DFT results

When the reaction Ru(EtCp)(dmpd)* → Ru(EtCp)* + dmpd* on Ru(10-15) (dmpd: 2,4-dimethylpentadienyl) is calculated with harmonic transition-state theory on optB88-vdW//rev-vdW-DF2 (remark: the same calculation in rev-vdW-DF2 missed its lab check on barriers; an adsorbate's ring lies on the surface, and has nearly left its metal), the log₁₀(k_−1/s⁻¹), reverse step, per site with θ = 1 for each reacting adsorbate, T = 300 °C is -7.7.